DFT results

Compound & System & Method & Remark & Result \\
\hline
Si(100)-(2×1), with one H on each dimer atom & reaction Si-H* + MoCl5 → Si-Cl* + MoHCl4 (ligand's swap with surface hydrogen), 1.18 nm² cell & transition-state theory on HSE06-D3(BJ)//r2SCAN+rVV10 with a ωB97M-V cluster correction & not checked against measurements & log10 k$_{ads}$→TS (k in s⁻¹) at 300 °C 5.6; log10 k$_{ads}$→TS (k in s⁻¹) at 400 °C 6.5 \\
hydrogen-terminated Si(001)-2×1 surface & reaction Si3H8(g) + H* → SiH3* + Si2H6(g) (exchange with a surface group; the molecule's Si atom gives one of its own H atoms to the leaving group, and takes the surface's) at a surface Ge atom next to Ge, 2.36 nm² simulation cell & transition-state theory on r2SCAN+rVV10 & not checked against measurements & log10 k$_{ads}$→TS (k in s⁻¹) at 800 °C 4.4; log10 k$_{ads}$→TS (k in s⁻¹) at 1000 °C 5.8 \\
α-cristobalite SiO$_2$(101) surface with a single-silanol density of 4.9 nm⁻² & reaction O-SiCl3* + H2O → O-SiCl2(OH)* + HCl (co-reactant's ligand exchange; following O-H* + SiCl4 → O-SiCl3* + HCl; the grafted Si is bonded to one O of the surface), 1.63 nm² simulation cell & transition-state theory on rev-vdW-DF2//r2SCAN+rVV10 & r2SCAN+rVV10 missed its lab check on barriers; a higher saddle may lie on the way & log10 k$_{ads}$→TS (k in s⁻¹) at 300 °C 5.4; log10 k$_{ads}$→TS (k in s⁻¹) at 400 °C 6.2 \\